Computed values

compound & symmetry & system & theory & remark & result \\
\hline
Cs4F2ICl & P4/m & - & GW (G₀W₀@PBE) & - & calculated band gap 5.5 eV \\
NbTa2N3 & P-62c & zirconium at the tantalum position (6-fold site), site fraction 1/12 & PET-OMat-S (machine-learned potential) & - & substitution energy -1.0 eV \\
Pb3SSeTe & I4mm & - & HSE06@PBE & - & calculated smallest direct gap 0.499 eV \\
elpasolite YNaRb2F6 & - & zirconium at the yttrium position, site fraction 1/4 & r2SCAN & - & calculated gap between filled and empty levels 0.000 eV \\
Mo3Se2S4 & - & two-dimensional crystal & PBE & doubtful: the cell and its end members may not have kept one structure & energy of mixing from MoSe2 and MoS2 as such sheets -2.367 meV/atom \\
AlB2-type lutetium diboride (11-20) surface & P6/mmm & 11.3 Å thick & PBEsol & - & work function 3.5 eV \\
BiPtGd & F-43m & antimony at the bismuth position, site fraction 1/8 & r2SCAN & - & net spin moment of the cell 56.07 μB; largest spin moment on one atom 6.819 μB \\
α-silicon nitride & - & neutral nitrogen vacancy (site 3 of 4), 28 atoms/cell & PBE & - & mean outward shift of the defect site's first shell of neighbours -0.077 Å; largest shift of a host atom 0.219 Å \\